DFT results

We ran evGW@r2SCAN on hexagonal SiO2 (P6_222, hexagonal) (-1.2% uniaxial strain along [0001]) and found that its calculated band gap is 9.77 eV. In experiments on unstrained SiO2 (quartz, P3121), the band gap is 9.0 eV (approximate). When monoclinic C2H3InClN (P2_1/m, monoclinic) (at 0.5 GPa) is calculated with r2SCAN0, the calculated Eg (direct) is 2.010 eV. When YbPd2Pt (P4/mmm) (-0.8% biaxial strain in the (001) plane) is calculated with r2SCAN meta-GGA, the unit cell dimension a is 4.070 Å, the ρ_calc is 14.36 g/cm³, the maximum distance from Yb to its first-shell neighbors is 2.878 Å and the strain perpendicular to the (001) plane is 0.969 %. When monoclinic CsAgS3 (C2/c, monoclinic) (+2% biaxial strain in the (001) plane, other dimensions held) is calculated with DFT (PBEsol), the calculated Eg (direct) is 1.486 eV. When LaSF (P4/nmm) (+0.5% biaxial strain in the (001) plane) is calculated with PET-MAD-S 1.6 (machine-learned potential), the strain energy is 0.444 meV atom⁻¹ and the average in-plane stress (tensile positive) is 0.738 GPa. When NbTi2O6 (P-31m) is calculated with MACE-MPA-0 (machine-learned potential) (remark: without LO-TO splitting), the highest-frequency Γ mode without LO–TO splitting is 574 cm⁻¹. When rhombohedral KLiTlAs (R3m, rhombohedral) is calculated with DFT-LDA, the volume per atom is 26.1 Å3/atom. When tetragonal Ti3Mo4 (I4/mmm, tetragonal) (+1.6% biaxial strain in the (001) plane) is calculated with PET-MAD-S 1.6 (machine-learned potential), the strain energy is 6.121 meV atom⁻¹ and the average in-plane stress (tensile positive) is 3.689 GPa. We ran SevenNet-0 (machine-learned potential) on monoclinic PtFePdNi (P2/m, monoclinic) and found that its E_f is -0.05 eV per atom. When cubic PtN2 (Pa-3, cubic) (-1.5% biaxial strain in the (111) plane) is calculated with N12, the volume per atom is 9.0 Å3/atom. When tetragonal SrNi2Ga2 (P4/nmm, tetragonal) is calculated with HISS, the density of states N(E) averaged over approximately EF ± 0.2 eV is 0.399 states/eV per atom and the energy relative to the I4/mmm phase is 6.04 meV atom⁻¹. When alpha-CF4 (+1.5% biaxial strain in the (001) plane) is calculated with r2SCAN+rVV10, the strain energy is 0.349 meV atom⁻¹ and the average in-plane stress (tensile positive) is 0.290 GPa. When Sr4PBr5 (C2/m) is calculated with PET-MAD-S 1.6 (machine-learned potential), the Voigt–Reuss–Hill shear modulus is 12.17 GPa, the Young's modulus E in the Hill approximation is 30.20 GPa, the Hill-averaged Poisson ratio is 0.241, the speed of sound (longitudinal, polycrystalline) is 3.136 km/s, the transverse elastic wave velocity in the polycrystal is 1.832 km/s and the elastic-constant Debye temperature TD is 183.6 K. We ran DFT (PBEsol) on orthorhombic Hf2Ga3 (Cmcm, orthorhombic) and found that its unit cell dimension a is 3.327 Å, its b-axis length is 25.18 Å, its c-axis lattice parameter is 4.163 Å, its ρ_calc is 10.78 g/cm³, its mean NN distance is 2.610 Å and its smallest first-neighbour distance of hafnium is 2.786 Å. We ran HISS on trigonal Sc3Pd2Cu (P-3m1, trigonal) and found that its calculated band gap is 0.00 eV. We ran r2SCAN meta-GGA on tetragonal Ag5Zn3 (P4/mmm, tetragonal) and found that its volume per atom is 16.1 Å3/atom. We ran PBE0 on RbTaI6 (C2/m) and found that its calculated Eg (direct) is 2.497 eV. When hexagonal La2Pt8NiPd (P6/mmm, hexagonal) is calculated with SCAN+rVV10, the density of states N(E) averaged over approximately EF ± 0.4 eV is 0.678 states/eV per atom. When Ti4PdCu (P4/mmm) is calculated with EAM (force field) (remark: doubtful: it relaxed to a cell whose proportions differ from the given one's by over 8%), the C44 is 78.11 GPa, the Hill-averaged Poisson ratio is 0.381, the speed of sound (longitudinal, polycrystalline) is 5.168 km/s, the transverse elastic wave velocity in the polycrystal is 2.265 km/s and the elastic-constant Debye temperature TD is 299.4 K. We ran PBEsol+DMFT on rhombohedral Ta3Ti5 (R32, rhombohedral) and found that its largest long-lived d-shell local moment in the paramagnetic state is 0.193 Bohr magnetons, its maximum short-time (τ = 0) d-shell moment is 1.648 Bohr magnetons and its ratio of the quasiparticle effective mass to the band mass is 1.138. When hexagonal Ni2Ge (P-62m, hexagonal) is calculated with DFT (PBEsol), the density of states N(E) averaged over approximately EF ± 0.2 eV is 0.353 states/eV per atom. When cotunnite HfO2 (Pnma, orthorhombic) (+3% biaxial strain in the (001) plane, other dimensions held) is calculated with DFT (PBEsol), the hole effective mass mh* harmonically averaged over directions is 1.173 m_0, the strain energy is 29.20 meV atom⁻¹ and the average in-plane stress (tensile positive) is 15.38 GPa. When tetragonal Zr3C2 (P4/mbm, tetragonal) is calculated with DFT (PBEsol), the compression modulus is 182 GPa. When cubic Pt3Si (Pm-3m, cubic) is calculated with SCAN, the density of states N(E) averaged over approximately EF ± 0.2 eV is 0.342 states/eV per atom and the average vF is 3.722 10⁵ m/s.